Computed values

YNiAs in P63/mmc | r2SCAN (remark: without LO-TO splitting) | maximum zone-center phonon frequency (no LO-TO splitting) 273 cm⁻¹
ordered PdIn$_{0.5}$Al$_{0.5}$ in P4/mmm | WC (remark: doubtful) | mean Fermi speed 8.008 10⁵ m/s